Computed values

- glassy Ga2O3, reaction Ga-O + H2S → Ga-SH + H-O of one molecule with one Ga-O bond, at a typical Ga–O–Ga linkage of 126°, breaking bond 1.85 Å, target Ga bonded to 5 O, leaving O to 2 Ga: PBE0-D3(BJ) on r²SCAN+rVV10 geometries (remark: a learned potential made the glass; the attacked bond doesn't fully break) calculated HOMO–LUMO gap of the transition-state cell at Γ 4.12 eV, calculated band gap Eg of the simulation cell (Γ point, product) 3.97 eV